DFT results

When V3MgO8 [P2_1/c, no. 14] is calculated with r2SCAN+U, the compression modulus is 104 GPa.

We ran PBEsol on AlIr3Pr2 [P6_3/mmc, no. 194] and found that its compression modulus is 165 GPa.